Simulation summary

TiPt2S2Se4 [Cm], sheet, 1 layer / r2SCAN+D3(BJ) / direction-averaged hole mass m$_h$ (harmonic mean): 0.337 m0
elemental iron (Fe) [Fm$\bar{3}$m], (1 1 1)-oriented surface, film 3.9 angstroms in thickness / DFT (PBEsol) (remark: doubtful) / work function φ: 5.19 eV [expt.: Fe (bcc, Im-3m): work function = 4.81 eV (single crystal, (111) face, photoemission)]